Simulation summary

tetragonal Mo3 Nb2 (space group P4/mmm, No. 123), (110) facet, 4.5 Å thick film by r²SCAN+SOC (remark: doubtful) -> average DOS within approximately ±0.2 eV of the Fermi level 1.457 states/eV per atom